- Cs3PrO3 (C2/m), (021) face: DFT-r2SCAN (remark: 4f levels left out) VBM depth below vacuum 2.40 eV
- In2SeS2 (I41/amd), (001) face: DFT-r2SCAN VBM depth below vacuum 5.77 eV